Computed values

When a shorted capacitor of wurtzite Al0.67Sc0.33N (0001) between SrO-ended SrMoO3(001) electrodes (8 cation planes thick, ordered alloy with zigzag chains of the rarer cation, cubic perovskite SrMoO3 strained to fit the film, abrupt single-domain model, at the interface that the polarization points toward) is calculated with r2SCAN+rVV10 (remark: not checked against measurements; an electrode reconstructed), the distance from the film's outermost cations to the electrode's first plane is 2.44 Å, the buckling of the electrode's first plane is 0.84 Å, the Bader charge of the nearer half of the electrode is -2.46 e/nm², the mean Bader charge of the film's outermost N is -2.23 e and the greatest height of the film's N beyond its outermost cations is 0.09 Å.
When a free-standing (001) film of 8 cation layers cut from antipolar orthorhombic (Pbca) ZrO2 (indexed on a 10.1 × 5.3 × 5.1 Å cell, bare) is calculated with r2SCAN+rVV10 (remark: not checked against measurements), the spacing between cation layers 1 and 2 (counted from the surface, mean of both faces) is 2.504 Å, the spacing between cation layers 2 and 3 (counted from the surface, mean of both faces) is 2.543 Å, the spacing between cation layers 3 and 4 (counted from the surface, mean of both faces) is 2.540 Å and the spacing between cation layers 4 and 5 (counted from the surface, mean of both faces) is 2.540 Å.
When one Rh atom on defect-free freestanding single-layer 1T-ZrS<sub>2</sub> is calculated with RPBE on r2SCAN+rVV10 geometries (remark: not checked against measurements; may not be converged), the barrier to pass through the sheet from where it lands is 2.10 eV.
When F on O's site next to a vacancy of In in bixbyite In2O3 [Ia-3] (charge -1, spin 1/2, on the In site with 6 O at a mean 2.19 Å, about C1 symmetry, nucleus: O with 3 In at 2.10 to 2.11 Å, 2.99 Å from the atom with the most spin) is calculated with DD-PBE0 on HSE06 geometries (remark: this charge is never the stable one), the isotropic ¹⁷O hyperfine coupling a is -5.32 MHz, the axial ¹⁷O hyperfine coupling b (A∥ = a + 2b) is -5.02 MHz, the quadrupole coupling eQVzz/h of ¹⁷O is 3.83 MHz and the net spin on the atom (in its Voronoi cell) is 0.026 electrons.
We ran r²SCAN on 4H-SiC (P63mc) at a substitutional Sn doping level of 7.6×10²⁰/cm³ (1.56% of Si lattice sites) (periodic array of neutral dopants, site beside 4 C (hexagonal), at the undoped r2SCAN lattice, site symmetry 3m, no spin-orbit coupling) (remark: the same calculation in HSE06 missed its lab check; another form is close in energy, and other methods may prefer it) and found that its calculated change in the band gap on doping (between the host-like band edges) is -0.003 eV.
When wurtzite GaN with Sc on 41.7% of the cation sites ((0001) film at +1% biaxial strain, one quasi-random Ga28Sc20N48 cell) is calculated with PBEsol (remark: not checked against measurements), the lattice constant a is 3.365 Å and the lattice constant c is 5.109 Å.
When CaTiO<sub>3</sub> (perovskite, 8 f.u. cell, 6 La in place of Ca, 6 Al in place of Ti) (one quasi-random cell, stress-free, space group Amm2) is calculated with HSE06 on r2SCAN+rVV10 geometries (remark: not checked against measurements), the calculated band gap is 4.37 eV.
When an ordered monolayer of the phosphonic acid C10H6F17O3P (R-PO(OH)2 → RPO3H* + ½ H2, R = 1H,1H,2H,2H-perfluorodecyl) on Ta(110) (clean surface) (3.26 molecules per nm², 1 per cell) is calculated with optB88-vdW on rev-vdW-DF2 geometries (remark: not checked against measurements), the reaction energy per molecule (from the uncoated surface and the gas, negative if favourable) is -4.06 eV.
We ran HSE06 ΔSCF on r2SCAN geometries on Ge on Si's site next to N on Si's site in diamond cubic Si [Fd-3m] (charge +1, atom: Si with 1 N at 1.97 Å and 3 Si at 2.40 to 2.42 Å, 2.0 Å from the defect) (remark: such values missed their lab check; one k-point can split like atoms by about 0.3 eV; the frozen core may make Si's shifts 10 to 20% too large) and found that its core-level Si 2p binding-energy shift (relative to the perfect crystal) is 1.45 eV.
We ran harmonic transition-state theory on rev-vdW-DF2 on the elementary step HN(CH<sub>3</sub>)<sub>2</sub>* + * → CH<sub>3</sub>NHCH<sub>2</sub>* + H* on CoSi<sub>2</sub>(111) with Si termination (remark: this method missed its lab check on barriers) and found that its log10 of the forward rate constant in s⁻¹ (200 °C) is 0.2, its log10 of the forward rate constant in s⁻¹ (300 °C) is 2.3, its log10 of the forward rate constant in s⁻¹ (400 °C) is 3.7, its log10 of the backward rate constant in s⁻¹ (300 °C, per site at unit coverages) is 5.3 and its log10 of the reaction probability per collision from the gas (300 °C) is -4.7.
We ran ωB97M(2)//PBE0-D3(BJ) on the gas-phase reaction [GaMe2Br]2 → 2 GaMe2Br and found that its dissociation enthalpy at 298 K is 101.0 kJ/mol.
When one impact of a neutral 50 eV Ar atom on fluorinated monoclinic HfO<sub>2</sub>(-111) surface with 18.3 F atoms per nm² (incident along the normal, aimed at a point 0.1 Å from the middle of the widest gap between the top atoms, on a line that passes 1.73 Å from F 1.0 Å above the top and 1.85 Å from F 0.3 Å above the top, slab at 0 K, depths below the host's highest atom, negative above it) is calculated with r2SCAN molecular dynamics (remark: one trajectory, not a mean), the gain in potential energy (at 111.7 fs) is 20.53 eV and the gain in potential energy (at 153.7 fs) is 20.00 eV.